Simulation summary

When Ga4N5Y [#87] is calculated with HSE06, the calculated Eg (direct) is 2.839 eV. When B2Ba2CaSe4Te2 [#2] is calculated with HSE06, the calculated Eg (direct) is 2.380 eV. We ran B3PW91 on BiHfIr [#216] (on the lattice of HfCoBi) and found that its calculated Eg (direct) is 1.644 eV. When AlAsSeZn [#160] (-1.5% biaxial strain in the (0001) plane) is calculated with B3LYP, the calculated Eg (direct) is 2.831 eV. When Sr2ScO3Cl [P4/nmm] (+1.5% uniaxial strain along [110]) is calculated with r2SCAN+D3(BJ)-ATM, the calculated Eg (direct) is 4.794 eV. When In3P2Sb [#119] (at 3 GPa) is calculated with r2SCAN, the calculated Eg (direct) is 0.510 eV. When BrCs2INa2S [#107] is calculated with PBEsol0, the calculated Eg (direct) is 3.816 eV. We ran TASK on Hg2SSe [#186] (remark: doubtful: the gap is so narrow that the bands may be crossed or inverted) and found that its calculated Eg (direct) is 0.092 eV. When Ge3Si [#115] is calculated with TASK, the calculated Eg (direct) is 1.275 eV. We ran HSE06 on SiSn [#44] (-1.5% uniaxial strain along [001]) and found that its calculated Eg (direct) is 0.534 eV. We ran HSE06 on CGaOY [#166] (-1.5% uniaxial strain along [1-100]) and found that its calculated Eg (direct) is 2.511 eV. We ran PBEsol+D3(BJ) on Al3PSb2 [#119] (-4.5% biaxial strain in the (001) plane) and found that its calculated Eg (direct) is 0.648 eV. When sodium hydrosulfide [#87] is calculated with GW (G0W0 from r2SCAN), the calculated Eg (direct) is 5.063 eV. When In3GaP2Sb2 [C2] is calculated with LMBJ, the calculated Eg (direct) is 0.860 eV. When ScPSe3 [P21/m] is calculated with rev-vdW-DF2, the calculated Eg (direct) is 0.427 eV. We ran HISS+SOC on HfS2 [Pca21] and found that its calculated Eg (direct) is 2.736 eV.